| Compound | Space group | Case | Theory | Average DOS within approximately ±0.2 eV of the Fermi level [states/eV per atom] |
|---|---|---|---|---|
| Hf2O | Pnnm, no. 58 | (001) surface plane, 7.9 Å film | r2SCAN meta-GGA | 0.636 |